With r²SCAN, we obtain for boron substituting for gallium complexed with lithium substituting for gallium in alpha-gallium(III) nitride (charge -2, C1 symmetry, local vibrational mode: the 5th highest of 8 found about its light atoms, mainly a stretch of N-B, in a phonon gap) (remark: its lab check passed, but had no case like this; further local modes may be missing) an isotope shift of the harmonic wavenumber (¹⁰B in place of ¹¹B at the defect's B) of 7.9 cm-1 and an isotope shift of the harmonic wavenumber (¹⁵N in place of ¹⁴N at an N 1.72 Å from the defect's B) of -4.0 cm-1.